First-principles data

[HSE06 hybrid DFT] Y2Sc4AlGaN8 in Cmmm (remark: doubtful: it includes the strain energy of another functional's geometry): energy relative to the composition-weighted average of YSc₂AlN₄ and YSc₂GaN₄ in their I4/mmm forms = -2.798 meV atom⁻¹